Cu substituting for Fe (site 2 of 2) in MnFe4Ni15 in P4/mmm (25% Cu) was studied in DFT (PBEsol), where its density of states within about 0.4 eV of the Fermi level equals 0.910 states/eV per atom, its spin polarisation near the Fermi level equals -38.56 %, its net spin moment of the cell equals 20.46 μB and its largest spin moment on one atom equals 3.192 μB.

the (100) CdZn4SSe4 surface in I-4m2 (4.0 Å film) was studied in DFT (PBEsol), where its surface energy equals 0.3 J/m².